Simulation summary

- tetragonal palladium(II) fluoride [P42/mnm], in the NiF2 lattice: PBEsol D(E) averaged from about 0.2 eV below to about 0.2 eV above E_F 0.667 states/eV per atom